Calculated properties

formula & case & method & remark & +1/0 trap level above the valence band edge of amorphous Y₂O₃ [eV] \\
\hline
O vacancy near the amorphous Y₂O₃/amorphous SiO₂ interface & 3.7 Å deep in the a-Y₂O₃ layer measured from interface 1, bonded to 3 Y & DFT-r2SCAN & one site in one model; the same calculation in HSE06 missed its lab check & 3.33 \\